Computed values

Crystal	Space group	measured	Functional	Remark	Result
B₃N₃I₂	C2	-	the RPA on formation and cohesion (on r2SCAN's orbitals)	-	RPA-calculated E_form -0.96 eV atom⁻¹; cohesive energy E_coh from ACFDT-RPA 5.14 eV atom⁻¹
GaBe₂CuTe₄	I4̄	-	the RPA on formation and cohesion (on r2SCAN's orbitals)	-	RPA-calculated E_form -0.47 eV atom⁻¹; cohesive energy E_coh from ACFDT-RPA 3.12 eV atom⁻¹
LaSr₂SbO₆	P2₁/c	-	the RPA on formation and cohesion (on r2SCAN's orbitals)	-	RPA-calculated E_form -2.85 eV atom⁻¹
magnesium molybdate	F4̄3m	MgMoO4 (C2/m): formation enthalpy -329.9 kcal/mol, or -2.384 eV/atom (298 K)	the RPA on formation and cohesion (on r2SCAN's orbitals)	-	RPA-calculated E_form -2.28 eV atom⁻¹; cohesive energy E_coh from ACFDT-RPA 5.21 eV atom⁻¹
Li2Sc3AsS4	R-3m	-	the RPA on formation and cohesion (on r2SCAN's orbitals)	from grey As	RPA-calculated E_form -1.82 eV atom⁻¹
Tm3B49C7	P1	-	the RPA on formation and cohesion (on r2SCAN's orbitals)	-	RPA-calculated E_form -0.27 eV atom⁻¹
Al₂Ni₂ScSi	Cmcm	-	the RPA on formation and cohesion (on r2SCAN's orbitals)	-	RPA-calculated E_form -0.61 eV atom⁻¹; cohesive energy E_coh from ACFDT-RPA 4.50 eV atom⁻¹
CoYSi₂	P2₁/m	-	the RPA on formation and cohesion (on r2SCAN's orbitals)	from ferromagnetic hcp Co	RPA-calculated E_form -0.71 eV atom⁻¹
Ir₂W₅Ti₃	P4/mmm	-	the RPA on formation and cohesion (on r2SCAN's orbitals)	from hcp Ti	RPA-calculated E_form -0.37 eV atom⁻¹
SnNiTa	F4̄3m	-	the RPA on formation and cohesion (on r2SCAN's orbitals)	from white Sn	RPA-calculated E_form -0.14 eV atom⁻¹
ordered In₀.₅Al₀.₅SiS₃	I4/mcm	-	the RPA on formation and cohesion (on r2SCAN's orbitals)	from fcc In	RPA-calculated E_form -0.87 eV atom⁻¹
full-Heusler TiFe₂Si	-	-	the RPA on formation and cohesion (on r2SCAN's orbitals)	from hcp Ti	RPA-calculated E_form -0.59 eV atom⁻¹
ScCoO₃	Pnma	-	the RPA on formation and cohesion (on r2SCAN's orbitals)	from ferromagnetic hcp Co	RPA-calculated E_form -2.51 eV atom⁻¹
pyrite-type cobalt ditelluride	-	CoTe2 (Pnnm): formation enthalpy -19.5 kcal/mol, or -0.282 eV/atom (measured at 603-723 K, corrected to 298 K with estimated heat capacity change, emf cell)	the RPA on formation and cohesion (on r2SCAN's orbitals)	from ferromagnetic hcp Co	RPA-calculated E_form -0.18 eV atom⁻¹
BaI2	Fm-3m	BaI2 (PbCl2 type, Pnma): formation enthalpy -144 kcal/mol (298 K); BaI2 (Pnma): cohesive energy 236.3 kcal/mol	the RPA on formation and cohesion (on r2SCAN's orbitals)	-	RPA-calculated E_form -2.09 eV atom⁻¹; cohesive energy E_coh from ACFDT-RPA 3.47 eV atom⁻¹
Ru₄B₅	P6₃/mmc	-	the RPA on formation and cohesion (on r2SCAN's orbitals)	-	RPA-calculated E_form -0.31 eV atom⁻¹; cohesive energy E_coh from ACFDT-RPA 6.34 eV atom⁻¹